DFT results

Ge(111), with one H on each top Ge atom, etch step (*Ge)SiBr3 + H2O(g) → *GeH + SiBr3(OH)(g) (H2O breaking the last Si-Ge back bond), 1.25 nm² cell by rev-vdW-DF2//r²SCAN+rVV10 (remark: r2SCAN+rVV10 missed its lab check on barriers) => reaction barrier measured from the adsorbed initial state 1.57 eV, ETS (relative to separated reactants) 1.37 eV, transition-state energy relative to the adsorbed products 1.89 eV, maximum energy increase from any state to any later state along the reaction path, counting desorption 1.57 eV
m-HfO₂, Lu(Hf)–Y(Hf) pair, lowest formation energy configuration for each q by hybrid DFT (HSE06) (remark: the pair may not be bound; its two charges lie on unlike sites or axes; not checked against measurements) => (0/-2) defect level above the top of the valence band 1.13 eV, rate of change with pressure of ET − EV for the (0/-2) level 5 meV/GPa, d(EC − ET)/dp, 0/-2 level -5 meV/GPa
hydroxylated bixbyite Y₂O₃(111) surface with 3.1 bridging OH groups per nm², N atom (in C6H18N3Ti; bonded to 2 C and Ti) of the adsorbed product of the step O-H* + Ti(NMe2)4 → O-Ti(NMe2)3* + HNMe2, at a coverage of 0.52/nm² by HSE06 ΔSCF on r²SCAN+rVV10 geometries (remark: not checked against measurements; the product may have lower forms) => N 1s core-level shift with respect to N bound to 2 C and Ti in gaseous Ti(NMe2)4 -0.46 eV
one F atom on free-standing monolayer h-BN with a vacancy cluster of one N and its three nearest neighbours, in the landing configuration by r²SCAN+rVV10 (remark: bonds of the sheet break open) => calculated gap between the highest occupied and lowest unoccupied states at Γ for a sheet supercell of 68 atoms 0.89 eV
a Ge dangling bond (backed by three O) with added O near the interface of GeO2 on Ge(001), 3.6 Å into the amorphous GeO2 from interface 2 by HISS (remark: one site in one model; shallow levels aren't counted; a lower structure may be missing; the passivant also bonds to other atoms; its rebonding leaves an atom further out short of a bond) => most stable defect charge state with the Fermi energy at the top of the germanium valence band 1 e, stable charge state with the Fermi level at the conduction band minimum of Ge -1 e
2H-MoS₂, V(S) center, spin-polarized, total moment 0 μB at charge state 0 and 1 μB at charge state -1 by DFT (r2SCAN) (remark: may be a broken-symmetry spin state; from an extrapolated curve; such barriers missed their lab check, and real ones can be far lower) => classical e⁻ capture barrier (CCD curve crossing, q_initial = 0) 0.26 eV
CH3C(CH)CHC(CH2)CH3 adsorbed on Ru(10-15) precovered with 13.3 O per nm², 1.35 nm² cell by rev-vdW-DF2 (remark: the layer rearranges into a higher form than its reference, and a lower one may exist; the search may have missed a lower arrangement of the layer) => net Bader charge of the adsorbate 0.00 e, change in surface work function after adsorption -1.34 eV, highest harmonic vibrational frequency of the adsorbate 3051 cm⁻¹
bilayer of BiTeBr (Te-Bi-Br from the bottom) in AbC AcB stacking, sites labeled bottom to top, uppercase for anions and lowercase for cations by HSE06-D3(BJ) on r²SCAN+rVV10 geometries (remark: not checked against measurements) => potential step (top vacuum minus bottom vacuum) -1709.5 mV
bare Rh(111), Ti atom (in I3Ti; bonded to 3 I, and to 4 Rh of the surface) of reacted TiI4 (split into I3Ti (on Rh) and I (on Rh)), coverage 1.01 per nm² by r²SCAN ΔSCF on r²SCAN+rVV10 geometries (remark: not checked against measurements; other products may be lower; less sure for a transition metal in a compound) => core-level Ti 2p3/2 binding-energy shift (relative to Ti bonded to 4 I in gaseous titanium tetraiodide, after adding the adsorbate-free surface's work function) -3.58 eV, initial-state part of the Ti 2p3/2 shift (relative to Ti bonded to 4 I in gaseous titanium tetraiodide, after adding the adsorbate-free surface's work function) -1.12 eV, final-state (screening) part of the Ti 2p3/2 shift (relative to Ti bonded to 4 I in gaseous titanium tetraiodide, after adding the adsorbate-free surface's work function) -2.46 eV
polar orthorhombic (Pca21) Hf0.5Zr0.5O2 with La on 12.5% of the cation sites and compensating vacancies on 3.12% of the O sites, (111) film at 0% biaxial strain, one quasi-random Hf14Zr14La4O62 cell, uniform polarization reversal with oxygen crossing the cation planes, through Pbcm by r²SCAN+rVV10 (remark: not checked against measurements; includes an atom's hop to another site) => ferroelectric switching energy barrier 178.2 meV per formula unit, energy of the switched state referenced to the as-built state, dopants staying on the same sites 55.6 meV per formula unit, half the switched polarization along c 72.6 μC cm⁻², spontaneous polarization in the film thickness direction 42.1 μC cm⁻²
a single Au adatom on Mo(110) under 3% of biaxial tension by r²SCAN+rVV10 => shortest distance to an Mo atom at the transition state of the lowest-barrier hop 2.62 Å, perpendicular height at the transition state for the most favourable hop, referenced to the clean surface's highest atom 2.14 Å, Bader charge at the saddle point of the lowest-barrier hop -0.57 e, abs(ms) of the adatom from Hirshfeld partitioning, saddle point of the lowest-barrier hop 0.00 Bohr magnetons
α-cristobalite SiO2(101) with 4.9 NH2 per nm², reaction N-H* + ZrCp(NMe2)3 → N-Zr(C5H5)(NMe2)2* + HNMe2 (first ligand exchange), 1.63 nm² cell by RPBE//r²SCAN+rVV10 (remark: r2SCAN+rVV10 missed its lab check on barriers; the surface is metastable, as it has a lower form) => ΔE‡ relative to the adsorbed reactants 0.96 eV, energy of the transition state with respect to the infinitely separated reactants 1.53 eV, transition-state energy relative to the adsorbed products 0.39 eV, overall barrier height including desorption, max(Ej − Ei) over all states i and later states j 1.53 eV
the aqueous oxidation of the Si-H bond of SiH2(OH)-H by H2O2, 3 further explicit waters, etchant at 1 mol/L, multistep oxidation by ωB97M-V/SMD//B3LYP-D4 (remark: this method missed its lab check; the change with temperature is unreliable) => Gibbs free energy of activation ΔG‡ at 80 °C for the greatest climb from the reactants or any previously reached minimum 126.5 kJ mol⁻¹, log₁₀(k_TST/s⁻¹) per bond (80 °C, [etchant] = 1 M) -5.8
isolated Ni adatom on free-standing single-layer antimonene (β phase) by hybrid DFT (HSE06) (remark: such values missed their lab check) => (0/-1) defect level above the top of the valence band 2.00 eV, (0/-1) defect level below the bottom of the conduction band -0.20 eV, vacuum-referenced (0/-1) charge transition level -3.24 eV
gaseous NbCl4(OiPr)⁺, doublet, cation of: tetrachloro(isopropoxo)niobium by ωB97X-D3(BJ) (remark: the ion is at best metastable) => widest Cl–Nb–O angle 106 deg
C [Fd-3m], Cd(C) center, spin-polarized, total moment 1 μB at charge state -1 and 0 μB at charge state -2 by HISS => mass-weighted structural difference ΔQ = (Σ mi ΔR_i²)^½ between charge states -1 and -2 0.51 amu^½ Å, largest shift in atomic position between the relaxed -1 and -2 charge states 0.03 Å